Compound & Space group & System & experiment & Theory & Remark & Result \\
\hline
Hf$_2$Ta$_3$MoC$_6$ & Cm & - & - & PBE & - & enthalpy of formation -0.7 eV/atom \\
CoCuAl & Imma & pressure: 12 GPa & - & revPBE & - & net magnetization 0.3 μB per atom \\
GeSi$_2$O$_6$ & C2 & biaxially strained by -1% in the (001) plane & - & rigid-ion Morse (force field) & - & E$_{strained}$ − E$_{unstrained}$ 0.646 meV atom⁻¹; average in-plane normal stress (+ tensile, − compressive) -0.767 GPa \\
Fe5Co4Ni & P4/mmm & +1% biaxial strain in the (001) plane & - & EAM (force field) & - & E$_{strained}$ − E$_{unstrained}$ 0.796 meV atom⁻¹; average in-plane normal stress (+ tensile, − compressive) 1.144 GPa \\
MgSeO$_4$ & Cmcm & biaxially strained by -1.5% in the (001) plane & - & PET-MAD-S 1.6 (machine-learned potential) & - & V/N 12 Å³ per atom \\
InGaAl8As10 & Cm & - & - & PET-OMat-S (machine-learned potential) & - & enthalpy of formation -0.4 eV/atom \\
Hf2ZrN2 & R-3m & +2.4% biaxial strain in the (10-10) plane, other dimensions held & - & PET-OMAD-S (machine-learned potential) & - & E$_{strained}$ − E$_{unstrained}$ 22.05 meV atom⁻¹; average in-plane normal stress (+ tensile, − compressive) 10.02 GPa \\
cubic PbZrO3 & Pm-3m & - & - & RPBE & doubtful & reciprocal of the direction-averaged inverse hole effective mass 1.620 m₀ \\
BaMgS$_2$ & R$\bar{3}$m & - & - & PBEsol & - & C$_{13}$ 40.49 GPa; C$_{33}$ 102.9 GPa; C$_{44}$ 34.80 GPa; Poisson's ratio (Hill) 0.301; polycrystalline longitudinal elastic wave velocity v$_l$ 4.883 km/s; transverse wave speed c$_T$ in a polycrystalline solid 2.607 km/s \\
RuNiCu3 & I4mm & -1.6% biaxial strain in the (110) plane & - & r2SCAN & - & electronic density of states near the Fermi level (within about 0.2 eV) 0.944 states/eV per atom; E$_{strained}$ − E$_{unstrained}$ 4.387 meV atom⁻¹; average in-plane normal stress (+ tensile, − compressive) -3.638 GPa \\
ZrSi2O6 & C222 & - & - & SCAN & - & computed E$_g$^dir 5.677 eV \\
ordered In$_{0.5}$Ga$_{0.5}$Se$_{0.75}$Te$_{0.25}$ & P3m1 & - & - & PBE+D3(BJ) & doubtful: the gap is so narrow that the bands may be inverted & average electron effective mass 0.06 m₀ \\
PbHfO$_3$ & Pm$\bar{3}$m & at the lattice parameters of PbTiO$_3$ & - & r2SCAN & - & C$_{44}$ 89.11 GPa; Poisson's ratio (Hill) 0.318; polycrystalline longitudinal elastic wave velocity v$_l$ 6.465 km/s; transverse wave speed c$_T$ in a polycrystalline solid 3.338 km/s; Debye temperature (elastic) 482.9 K \\
Mn2SSe & R-3m & spins ferromagnetic & - & PBE & - & length of lattice vector a 3.689 Å; unit-cell parameter c 18.16 Å; density 5.142 g cm⁻³; nearest-neighbor distance averaged over all atoms 2.585 Å \\
stishovite (SiO2) & P42/mnm & +2.4% uniaxial strain along [110], other dimensions held & unstrained SiO2 (phase not stated): electronic permittivity 2.3 (from n squared) & PBE & - & lowest optical phonon frequency at Γ (imaginary shown as negative) 227.9 cm⁻¹; mean high-frequency relative permittivity 3.499 \\
ScInGe & F$\bar{4}$3m & - & - & PET-MAD-S 1.6 (machine-learned potential) & - & V/N 24 Å³ per atom \\